{"formula": "ordered InTe₀.₇₅S₀.₂₅", "case": "2D form", "xc": "HSE06", "remark": "doubtful: it includes the strain energy of another functional's geometry", "mixing energy relative to isostructural InS and InTe sheets [meV per atom]": 8.816}
{"formula": "ordered InTe₀.₂₅S₀.₇₅", "case": "2D form", "xc": "HSE06", "remark": "doubtful: it includes the strain energy of another functional's geometry", "mixing energy relative to isostructural InS and InTe sheets [meV per atom]": 7.391}